DFT results

Within r2SCAN+DMFT at 600 K with J = 0.88 eV and a fixed double counting, MoPt2-type CrNi2 in Immm (j: 0.88, double counting: fixed, bands: r2scan, kelvin: 600) is found to have a resistivity change with the assumed scattering rate scaled by 0.1 of 25 % and a κe(600 K) from paramagnetic DMFT of 18.9 W/mK.
Within r2SCAN+DMFT at 600 K with a fixed double counting, triclinic Mn4Fe3Ga2 in P-1 is found to have a resistivity change with the assumed scattering rate scaled by 0.1 of 1 %, a thermoelectric power factor S²σ of the paramagnetic phase at 600 K from DMFT of 0.0 μW/(cm K²) and a κe(600 K) from paramagnetic DMFT of 9.6 W/mK.
Within r2SCAN+DMFT at 600 K with a fixed double counting, tetragonal FeIn in P4/mmm (double counting: fixed, bands: r2scan, kelvin: 600) is found to have a resistivity change with the assumed scattering rate scaled by 0.1 of 3 %, a thermoelectric power factor S²σ of the paramagnetic phase at 600 K from DMFT of 0.3 μW/(cm K²) and a κe(600 K) from paramagnetic DMFT of 7.4 W/mK.
Within r2SCAN+DMFT at 600 K with J = 0.2 eV and a fixed double counting, Ta4Fe5Sb4 in P-43m (j: 0.2, double counting: fixed, bands: r2scan, kelvin: 600) is found to have a resistivity change with the assumed scattering rate scaled by 0.1 of 64 %.
Within r2SCAN+DMFT at 600 K, rhombohedral LiBa4CrRe2O12 in R-3m (double counting: following, bands: r2scan, kelvin: 600) is found to have a resistivity change with the assumed scattering rate scaled by 0.1 of 57 %.
monoclinic TmCr6GaGe5 in Pm (u: 6.2, j: 0.76, double counting: fixed, bands: r2scan, kelvin: 600) was studied in r2SCAN+DMFT at 600 K with U = 6.2 eV, J = 0.76 eV and a fixed double counting, where its resistivity change with the assumed scattering rate scaled by 0.1 equals 24 % and its κe(600 K) from paramagnetic DMFT equals 9.0 W/mK.
Within r2SCAN+DMFT at 600 K with a fixed double counting, monoclinic Fe2BeAs2 in P21/m (double counting: fixed, bands: r2scan, kelvin: 600) is found to have a resistivity change with the assumed scattering rate scaled by 0.1 of 1 %, a thermoelectric power factor S²σ of the paramagnetic phase at 600 K from DMFT of 0.2 μW/(cm K²) and a κe(600 K) from paramagnetic DMFT of 4.6 W/mK.
orthorhombic Mn2CoB in Pnma (double counting: fixed, bands: r2scan, kelvin: 600) was studied in r2SCAN+DMFT at 600 K with a fixed double counting, where its resistivity change with the assumed scattering rate scaled by 0.1 equals 18 %, its thermoelectric power factor S²σ of the paramagnetic phase at 600 K from DMFT equals 0.0 μW/(cm K²) and its κe(600 K) from paramagnetic DMFT equals 12.3 W/mK.
Within r2SCAN+DMFT at 600 K with J = 1.2 eV and a fixed double counting, L12 CoPt3 (j: 1.2, double counting: fixed, bands: r2scan, kelvin: 600) is found to have a resistivity change with the assumed scattering rate scaled by 0.1 of 63 %.
Within r2SCAN+DMFT at 600 K with a fixed double counting, monoclinic TaVMnCo2NiSb3 in Cm (double counting: fixed, bands: r2scan, kelvin: 600) is found to have a resistivity change with the assumed scattering rate scaled by 0.1 of 26 %, a thermoelectric power factor S²σ of the paramagnetic phase at 600 K from DMFT of 16.4 μW/(cm K²) and a κe(600 K) from paramagnetic DMFT of 1.8 W/mK.
pyrochlore La2Ir2O7 (double counting: following, bands: r2scan, kelvin: 600) was studied in r2SCAN+DMFT at 600 K, where its resistivity change with the assumed scattering rate scaled by 0.1 equals 50 %.
rhombohedral HfTa7Fe10Sb8 in R3m (double counting: fixed, bands: r2scan, kelvin: 600) was studied in r2SCAN+DMFT at 600 K with a fixed double counting, where its resistivity change with the assumed scattering rate scaled by 0.1 equals 15 % and its κe(600 K) from paramagnetic DMFT equals 0.3 W/mK.
orthorhombic FeCoGe4 in Cmmm was studied in r2SCAN+DMFT at 600 K with a fixed double counting, where its resistivity change with the assumed scattering rate scaled by 0.1 equals 62 %.
G-phase Ta6Co16Si7 (double counting: fixed, bands: r2scan, kelvin: 600) was studied in r2SCAN+DMFT at 600 K with a fixed double counting, where its resistivity change with the assumed scattering rate scaled by 0.1 equals 61 %.
Within r2SCAN+DMFT at 600 K with a fixed double counting, tetragonal Tb5Fe12As7 in P4/mmm (double counting: fixed, bands: r2scan, kelvin: 600) is found to have a resistivity change with the assumed scattering rate scaled by 0.1 of 17 %, a thermoelectric power factor S²σ of the paramagnetic phase at 600 K from DMFT of 0.1 μW/(cm K²) and a κe(600 K) from paramagnetic DMFT of 6.1 W/mK.
Within r2SCAN+DMFT at 600 K with a fixed double counting, tetragonal MnCu7 in I4/mmm is found to have a resistivity change with the assumed scattering rate scaled by 0.1 of 36 %, a thermoelectric power factor S²σ of the paramagnetic phase at 600 K from DMFT of 13.1 μW/(cm K²) and a κe(600 K) from paramagnetic DMFT of 25.1 W/mK.
Within r2SCAN+DMFT at 600 K with a fixed double counting, CaMnSn in P4/nmm (double counting: fixed, bands: r2scan, kelvin: 600) is found to have a resistivity change with the assumed scattering rate scaled by 0.1 of 10 %, a thermoelectric power factor S²σ of the paramagnetic phase at 600 K from DMFT of 0.2 μW/(cm K²) and a κe(600 K) from paramagnetic DMFT of 2.1 W/mK.
Within r2SCAN+DMFT at 600 K with a fixed double counting, Mn17Fe12 in I-43m (double counting: fixed, bands: r2scan, kelvin: 600) is found to have a resistivity change with the assumed scattering rate scaled by 0.1 of 2 %, a thermoelectric power factor S²σ of the paramagnetic phase at 600 K from DMFT of 0.2 μW/(cm K²) and a κe(600 K) from paramagnetic DMFT of 11.2 W/mK.
Within r2SCAN+DMFT at 600 K with a fixed double counting, monoclinic Mn16Ge3SbTe8 in C2/m (double counting: fixed, bands: r2scan, kelvin: 600) is found to have a resistivity change with the assumed scattering rate scaled by 0.1 of 3 %, a thermoelectric power factor S²σ of the paramagnetic phase at 600 K from DMFT of 0.2 μW/(cm K²) and a κe(600 K) from paramagnetic DMFT of 1.5 W/mK.
rutile chromium(IV) oxide (double counting: following, bands: r2scan, kelvin: 600) was studied in r2SCAN+DMFT at 600 K, where its resistivity change with the assumed scattering rate scaled by 0.1 equals 7 %, its thermoelectric power factor S²σ of the paramagnetic phase at 600 K from DMFT equals 0.2 μW/(cm K²) and its κe(600 K) from paramagnetic DMFT equals 2.9 W/mK.
tetragonal LiFe3AlSi3N8 in P-4 (double counting: fixed, bands: r2scan, kelvin: 600) was studied in r2SCAN+DMFT at 600 K with a fixed double counting, where its resistivity change with the assumed scattering rate scaled by 0.1 equals 4 %, its thermoelectric power factor S²σ of the paramagnetic phase at 600 K from DMFT equals 0.1 μW/(cm K²) and its κe(600 K) from paramagnetic DMFT equals 1.5 W/mK.
Within r2SCAN+DMFT at 600 K with a fixed double counting, monoclinic RbFe3Te3 in P21/m (double counting: fixed, bands: r2scan, kelvin: 600) is found to have a resistivity change with the assumed scattering rate scaled by 0.1 of 1 %, a thermoelectric power factor S²σ of the paramagnetic phase at 600 K from DMFT of 0.1 μW/(cm K²) and a κe(600 K) from paramagnetic DMFT of 2.8 W/mK.
orthorhombic iron monotelluride (FeTe) in Cmme (j: 0.74, double counting: fixed, bands: r2scan, kelvin: 600) was studied in r2SCAN+DMFT at 600 K with J = 0.74 eV and a fixed double counting, where its resistivity change with the assumed scattering rate scaled by 0.1 equals 1 % and its κe(600 K) from paramagnetic DMFT equals 3.5 W/mK.
Within r2SCAN+DMFT at 600 K, rhombohedral CoAlO2 in R-3m (double counting: following, bands: r2scan, kelvin: 600) is found to have a resistivity change with the assumed scattering rate scaled by 0.1 of 14 %, a thermoelectric power factor S²σ of the paramagnetic phase at 600 K from DMFT of 0.0 μW/(cm K²) and a κe(600 K) from paramagnetic DMFT of 4.9 W/mK.
orthorhombic Mn3Sb in Cmcm (double counting: fixed, bands: r2scan, kelvin: 600) was studied in r2SCAN+DMFT at 600 K with a fixed double counting, where its resistivity change with the assumed scattering rate scaled by 0.1 equals 0.00 %, its thermoelectric power factor S²σ of the paramagnetic phase at 600 K from DMFT equals 0.2 μW/(cm K²) and its κe(600 K) from paramagnetic DMFT equals 5.8 W/mK.
rhombohedral NiPdO2 in R-3m (double counting: following, bands: r2scan, kelvin: 600) was studied in r2SCAN+DMFT at 600 K, where its resistivity change with the assumed scattering rate scaled by 0.1 equals 73 %.
Within r2SCAN+DMFT at 600 K with a fixed double counting, MnFeN2 in P-4m2 (double counting: fixed, bands: r2scan, kelvin: 600) is found to have a resistivity change with the assumed scattering rate scaled by 0.1 of 52 %.
Within r2SCAN+DMFT at 600 K with a fixed double counting, cubic TiTa6MnFe8Sb8 in F-43m (double counting: fixed, bands: r2scan, kelvin: 600) is found to have a resistivity change with the assumed scattering rate scaled by 0.1 of 70 %.
Within r2SCAN+DMFT at 600 K, IrMo2O6 in P42/mnm (double counting: following, bands: r2scan, kelvin: 600) is found to have a resistivity change with the assumed scattering rate scaled by 0.1 of 74 %.
Within r2SCAN+DMFT at 600 K with a fixed double counting, TiTa4Fe6Sb5 in I-4 (double counting: fixed, bands: r2scan, kelvin: 600) is found to have a resistivity change with the assumed scattering rate scaled by 0.1 of 9 % and a κe(600 K) from paramagnetic DMFT of 0.2 W/mK.
cubic NaRuO2 in Fd-3m (double counting: following, bands: r2scan, kelvin: 600) was studied in r2SCAN+DMFT at 600 K, where its resistivity change with the assumed scattering rate scaled by 0.1 equals 4 % and its κe(600 K) from paramagnetic DMFT equals 0.7 W/mK.
Within r2SCAN+DMFT at 600 K with a fixed double counting, cubic Li3Mn3Sn2 in Pn-3m (double counting: fixed, bands: r2scan, kelvin: 600) is found to have a resistivity change with the assumed scattering rate scaled by 0.1 of 3 %, a thermoelectric power factor S²σ of the paramagnetic phase at 600 K from DMFT of 1.6 μW/(cm K²) and a κe(600 K) from paramagnetic DMFT of 3.3 W/mK.